Computed values

- amorphous oxide of In and Zn in the atomic ratio 1:3, O atom (neighbours Zn at 1.85 Å (which has 4 O), Zn at 1.86 Å (4 O), In at 2.02 Å (6 O); 3.45 Å from the defect) at an O vacancy (charge +2; the missing O was bonded to 4 Zn; nearest metals Zn at 2.4 Å, Zn at 2.5 Å, Zn at 2.6 Å, Zn at 2.6 Å and Zn at 3.3 Å): HSE06 on r2SCAN geometries (remark: such values missed their lab check; a learned potential made the glass; includes a lasting rearrangement of the glass) quadrupole coupling C_Q of ¹⁷O 5.22 MHz, field-gradient asymmetry η 0.48
- a-InGaZnO₄ obtained at a quenching rate of 270 K ps⁻¹, O atom (bonded to 1 In, 1 Ga and 1 Zn; 2.58 Å from the defect) at an O vacancy holding one H (charge +1; as H on metal; the missing O was bonded to 2 In and 2 Zn; nearest metals Zn at 1.8 Å, Zn at 1.8 Å, In at 2.6 Å, In at 2.7 Å and Ga at 2.8 Å): HSE06 on r2SCAN geometries (remark: such values missed their lab check; a learned potential made the glass; the sign means little, as η is near 1) quadrupole coupling C_Q of ¹⁷O 5.62 MHz
- amorphous oxide of In and Ga in the atomic ratio 3:1, O atom (bonded to 3 In and 1 Ga; 2.60 Å from the defect) at an O vacancy holding two H (charge +2; as one H on metal and a hydroxyl; the missing O was bonded to 3 In; nearest metals In at 1.8 Å, In at 2.2 Å, In at 2.3 Å, In at 3.7 Å and In at 3.7 Å): LAK on r2SCAN geometries (remark: such values missed their lab check; a learned potential made the glass) quadrupole coupling C_Q of ¹⁷O -1.35 MHz
- amorphous oxide of In and Zn in the atomic ratio 1:1, O atom (bonded to 2 In and 2 Zn at 1.95 to 2.18 Å), defect-free, quenched sample 4: r²SCAN (remark: such values missed their lab check; a learned potential made the glass; the sign means little, as η is near 1) quadrupole coupling C_Q of ¹⁷O -1.51 MHz, field-gradient asymmetry η 0.96
- amorphous oxide with a metal composition of In:Ga:Zn = 2:1:2, O atom (bonded to 1 In, 1 Ga and 1 Zn; 2.72 Å from the defect) at an O vacancy holding one H (charge -1; as H on metal; the missing O was bonded to 2 In and 2 Zn; nearest metals Zn at 2.0 Å, In at 2.1 Å, In at 2.3 Å, Zn at 2.4 Å and Ga at 2.7 Å): HSE06 on r2SCAN geometries (remark: such values missed their lab check; a learned potential made the glass; it may ionize in a larger cell; metals trap two of the electrons, and in HSE06 such forms are almost never as stable as charge +1) quadrupole coupling C_Q of ¹⁷O 5.70 MHz
- amorphous In-Ga-Zn oxide (In:Ga:Zn = 1:3:2), O atom (bonded to 2 Ga and 1 Zn; to 3 Ga and 1 Zn without the defect; 3.11 Å from the defect) at an O vacancy holding one H (charge +1; as H on metal; the missing O was bonded to 2 In, 1 Ga and 1 Zn; nearest metals In at 2.1 Å, In at 2.2 Å, Ga at 2.2 Å, Zn at 2.6 Å and Zn at 3.6 Å): HSE06 on r2SCAN geometries (remark: such values missed their lab check; a learned potential made the glass) quadrupole coupling C_Q of ¹⁷O -4.22 MHz
- amorphous oxide with a metal composition of In:Ga:Zn = 10:1:1, O atom (bonded to 4 In; 2.54 Å from the defect) at an O vacancy (charge +2; the missing O was bonded to 3 In and 1 Zn; nearest metals Zn at 2.1 Å, In at 2.2 Å, In at 2.3 Å, In at 2.3 Å and Ga at 3.4 Å): r²SCAN (remark: such values missed their lab check; a learned potential made the glass) quadrupole coupling C_Q of ¹⁷O 3.41 MHz, field-gradient asymmetry η 0.72
- a-Ga₂O₃, O atom (of a hydroxyl; neighbours Ga at 1.84 Å (which has 4 O), Ga at 1.87 Å (5 O); H at 1.006 Å; 1.01 Å from the defect) at interstitial H (charge +1; as a hydroxyl; nearest metals Ga at 2.3 Å, Ga at 2.4 Å, Ga at 2.4 Å, Ga at 2.8 Å and Ga at 3.0 Å): HSE06 on r2SCAN geometries (remark: such values missed their lab check; a learned potential made the glass) quadrupole coupling C_Q of ¹⁷O 6.61 MHz, field-gradient asymmetry η 0.39
- amorphous oxide with a metal composition of In:Ga:Zn = 1:1:4, O atom (bonded to 4 Zn; 3.64 Å from the defect) at an O vacancy holding one H (charge -1; as H on metal; the missing O was bonded to 1 Ga and 2 Zn; nearest metals Ga at 1.9 Å, Zn at 2.0 Å, Zn at 2.5 Å, Zn at 3.5 Å and Zn at 3.6 Å): LAK on r2SCAN geometries (remark: such values missed their lab check; a learned potential made the glass; metals trap two of the electrons, and in HSE06 such forms are almost never as stable as charge +1; includes a lasting rearrangement of the glass) quadrupole coupling C_Q of ¹⁷O 2.64 MHz
- amorphous In-Ga-Zn oxide (In:Ga:Zn = 1:3:6), O atom (bonded to 3 Ga and 1 Zn at 1.84 to 2.34 Å), defect-free, quenched sample 1: LAK on r2SCAN geometries (remark: such values missed their lab check; a learned potential made the glass; the sign means little, as η is near 1) quadrupole coupling C_Q of ¹⁷O 2.22 MHz
- amorphous oxide of In and Ga in the atomic ratio 1:5, O atom (bonded to 3 Ga; 3.96 Å from the defect) at interstitial H (charge -1; as a hydroxyl; nearest metals Ga at 2.5 Å, In at 2.6 Å, Ga at 2.7 Å, Ga at 3.0 Å and Ga at 3.1 Å): r²SCAN (remark: such values missed their lab check; a learned potential made the glass; metals trap two of the electrons, and in HSE06 such forms are almost never as stable as charge +1) quadrupole coupling C_Q of ¹⁷O 6.79 MHz, field-gradient asymmetry η 0.27
- amorphous In-Ga-Zn oxide (In:Ga:Zn = 2:1:1), O atom (bonded to 4 In; 3.47 Å from the defect) at an O vacancy holding one H (charge +1; as H on metal; the missing O was bonded to 3 In and 1 Zn; nearest metals Zn at 1.9 Å, In at 2.2 Å, In at 2.4 Å, In at 2.6 Å and In at 3.5 Å): r²SCAN (remark: such values missed their lab check; a learned potential made the glass; the sign means little, as η is near 1) quadrupole coupling C_Q of ¹⁷O 1.80 MHz, field-gradient asymmetry η 0.95
- amorphous In2O3, O atom (bonded to 3 In; 3.47 Å from the defect) at interstitial H (charge +1; as a hydroxyl; nearest metals In at 2.6 Å, In at 2.7 Å, In at 2.8 Å, In at 2.9 Å and In at 3.1 Å): HSE06 on r2SCAN geometries (remark: such values missed their lab check; a learned potential made the glass) quadrupole coupling C_Q of ¹⁷O 3.03 MHz
- amorphous oxide with a metal composition of In:Ga:Zn = 3:1:2, O atom (bonded to 1 In and 3 Zn at 1.94 to 2.08 Å), defect-free, quenched sample 2: r2SCAN with semicore states (remark: such values missed their lab check; a learned potential made the glass) quadrupole coupling C_Q of ¹⁷O 2.98 MHz
- amorphous oxide of Ga and Zn in the atomic ratio 1:5, O atom (bonded to 4 Zn; 3.11 Å from the defect) at an O vacancy (charge 0; the missing O was bonded to 1 Ga and 2 Zn; nearest metals Ga at 1.6 Å, Zn at 1.6 Å, Zn at 1.7 Å, Zn at 3.2 Å and Ga at 3.3 Å): HSE06 on r2SCAN geometries (remark: such values missed their lab check; a learned potential made the glass) quadrupole coupling C_Q of ¹⁷O 1.70 MHz
- amorphous oxide of Ga and Zn in the atomic ratio 2:1, O atom (bonded to 3 Ga; 2.94 Å from the defect) at interstitial H (charge -1; as a hydroxyl; nearest metals Ga at 2.4 Å, Zn at 2.4 Å, Ga at 2.7 Å, Ga at 2.9 Å and Ga at 2.9 Å): r²SCAN (remark: such values missed their lab check; a learned potential made the glass; metals trap two of the electrons, and in HSE06 such forms are almost never as stable as charge +1; includes a lasting rearrangement of the glass) quadrupole coupling C_Q of ¹⁷O 4.70 MHz, field-gradient asymmetry η 0.25
- amorphous oxide with a metal composition of In:Ga:Zn = 5:1:3, O atom (bonded to 3 In and 1 Zn; 2.50 Å from the defect) at an O vacancy holding two H (charge 0; as two H on metals; the missing O was bonded to 3 In and 1 Ga; nearest metals Ga at 1.9 Å, In at 2.3 Å, In at 2.3 Å, In at 2.4 Å and In at 3.5 Å): r²SCAN (remark: such values missed their lab check; a learned potential made the glass) quadrupole coupling C_Q of ¹⁷O 4.03 MHz, field-gradient asymmetry η 0.67
- amorphous oxide with a metal composition of In:Ga:Zn = 2:2:1, O atom (bonded to 2 In and 1 Ga at 1.98 to 2.10 Å), defect-free, quenched sample 2: LAK on r2SCAN geometries (remark: such values missed their lab check; a learned potential made the glass) quadrupole coupling C_Q of ¹⁷O 5.32 MHz